SiO2 (R32), at 5 GPa by HSE06+BSE => lowest direct exciton binding energy 1.318 eV, index of refraction n at a wavelength of 589 nm accounting for electron-hole attraction 1.530; vs expt.: SiO2 (quartz) at ambient pressure: refractive index 1.544 (at 589 nm, single tabulated index); SiO2 (α-quartz, P3121) at ambient pressure: exciton binding energy 0.6 eV (single crystal, approximate, absorption edge minus first exciton peak)
KYPo2 (No. 194) by vdW-DF-C09 => lowest optical-branch frequency at the BZ center (negative for an imaginary mode) 26.99 cm-1
ZrTi2C (No. 12) by DFT (LDA) => calculated bandgap 0.00 eV
Al2B (No. 164), on the lattice of Al2C by HSE06+D3(BJ) => lowest optical-branch frequency at the BZ center (negative for an imaginary mode) 279.7 cm-1
NaRa2O6I (No. 225) by DFT-PBEsol (remark: doubtful) => directional harmonic mean hole mass ⟨1/mh*⟩⁻¹ 2.300 m_e
BaCa4Cd (No. 123), -3% biaxial strain in the (001) plane by HSEsol => calculated bandgap 0.00 eV
CaCo2SiGe (No. 42) by DFT-HSE06 => calculated bandgap 0.00 eV
Ra2YBiO6 (No. 12) by r2SCANh+SOC => calculated bandgap 3.49 eV
AuTaF6 (No. 132) by DFT-r2SCAN => atomic volume 15.1 Å^3/atom
Bi2AsN (P4/mmm), on the lattice of Y2AsN by DFT-r2SCAN => lowest optical-branch frequency at the BZ center (negative for an imaginary mode) -252.7 cm-1
CaCu2Ag2 (No. 139) by DFT-r2SCAN => DOS within ~0.2 eV of EF 0.364 states/eV per atom, ħω_p (directional average) 5.638 eV, Drude ħω_p (ab-plane component) 5.546 eV, bare c-axis plasma frequency ωp,c 5.818 eV, ⟨ρλ⟩ (orientational average) 13.24 10⁻¹⁶ Ω m², in-plane ρ0 × λ (⊥ c) 14.06 10⁻¹⁶ Ω m²
ZrCu4ZnAl2 (No. 123) by DFT-HSE06 => atomic volume 14.4 Å^3/atom
Ba3La (Cmmm) by r2SCAN+SOC => DOS within ~0.2 eV of EF 1.375 states/eV per atom
NiCu2 (No. 63) by DFT-r2SCAN (remark: doubtful: the average over energy may be far from the value at the Fermi level itself, and can even change the other way) => DOS within ~0.4 eV of EF 0.729 states/eV per atom
AlB2-type TiB2 (No. 191) by r2SCAN-L => calculated bandgap 0.00 eV; vs expt.: band gap 0 eV (a metal, no gap)
La3Ga (I4/mmm) by DFT-r2SCAN (remark: doubtful) => bare c-axis plasma frequency ωp,c 4.391 eV